DFT-r2SCAN gives zinc-blende boron monophosphide (F-43m) (applied [001]–[110] shear of +1.5%) a mean distance to the nearest neighbour of 1.953 Å, a shortest distance from P to its first shell of neighbours of 1.953 Å and a longest distance from P to its first shell of neighbours of 1.972 Å.